r²SCAN+D3(BJ) run on Ir1 K4 O4 (C2/m, #12), substitutional Cl impurity at the O site, site fraction 1/16 finished: net spin moment of the cell = 11 μB, largest spin moment on one atom = 1.355 μB
r²SCAN+rVV10 run on B6 C1 Li1 (Amm2, #38), neutral B vacancy (site 3 of 5), 64-atom simulation cell (remark: doubtful) finished: net spin moment of the cell = 0.333 μB, largest spin moment on one atom = 0.035 μB
DFT (PBEsol) run on zircon-type ZrSiO4, substitutional Be impurity at the Si site, doped with 12.5% beryllium finished: net spin moment of the cell = 1.928 μB, largest spin moment on one atom = 0.268 μB
DFT-LDA run on Al1 B1 N2 (R3m, #160), neutral Al vacancy, 64-atom simulation cell (remark: doubtful: the run may have ended in a false, metastable or unconverged electronic or spin state) finished: net spin moment of the cell = 0.001 μB, largest spin moment on one atom = 0.000 μB
optPBE-vdW run on MgSc2VO6 (P1), neutral V interstitial, 30-atom cell finished: net spin moment of the cell = 6 μB, largest spin moment on one atom = 1.683 μB
N12 run on In1 Na2 O4 Rh1 (P2/m, #10), substitutional Ca impurity at the Na site (site 1 of 2), site fraction 1/8 finished: net spin moment of the cell = 1 μB, largest spin moment on one atom = 0.729 μB
DFT (r2SCAN) run on double perovskite Sr2AlTaO6 (Fm-3m, #225), substitutional Pb impurity at the Ta site, site fraction 1/4 (remark: doubtful) finished: net spin moment of the cell = 0.305 μB, largest spin moment on one atom = 0.025 μB
r²SCAN+D3(BJ)-ATM run on Ac1 Cs1 Te2 (R-3m, #166), substitutional Sb impurity at the Te site, doped with 12.5% antimony finished: net spin moment of the cell = 1 μB, largest spin moment on one atom = 0.528 μB